2H-CSi, wurtzite starting geometry by PET-OMAD-S (machine-learned potential) -> second-order elastic constant C44 155.6 GPa, total-energy difference E − E_P63mc 2.89 meV/atom, Poisson's ratio ν_H in the Hill approximation 0.161, empirical Vickers hardness estimate 28.11 GPa, longitudinal acoustic velocity (polycrystalline average) 11.97 km s⁻¹, shear sound speed (polycrystalline) 7.610 km s⁻¹ [measured: CSi (6H, P63mc): Poisson's ratio = 0.17; CSi (phase not stated): hardness = 2500 kgf/mm², transverse speed of sound = 7.74 km/s (ceramic, CSi-B grade, density 3.23 g/cm3); CSi (α, P63mc): longitudinal speed of sound = 12.06 km/s (ceramic, 1% voids, 3.177 g/cm3)]
Al2Ga3InP6 [P3m1] by PET-OMat-S (machine-learned potential) -> second-order elastic constant C44 36.75 GPa, Poisson's ratio ν_H in the Hill approximation 0.254, empirical Vickers hardness estimate 6.567 GPa, longitudinal acoustic velocity (polycrystalline average) 6.062 km s⁻¹, shear sound speed (polycrystalline) 3.483 km s⁻¹, θ_D from the mean sound velocity 412.5 K
NbNi2Mg [P4/mmm] by SevenNet-0 (machine-learned potential) -> second-order elastic constant C44 47.55 GPa, Poisson's ratio ν_H in the Hill approximation 0.394, longitudinal acoustic velocity (polycrystalline average) 5.710 km s⁻¹, shear sound speed (polycrystalline) 2.387 km s⁻¹, θ_D from the mean sound velocity 326.4 K
Mo4Nb3W2 [P-3m1] by MACE-MPA-0 (machine-learned potential) -> second-order elastic constant C44 145.2 GPa, Poisson's ratio ν_H in the Hill approximation 0.341, longitudinal acoustic velocity (polycrystalline average) 6.264 km s⁻¹, shear sound speed (polycrystalline) 3.080 km s⁻¹, θ_D from the mean sound velocity 404.1 K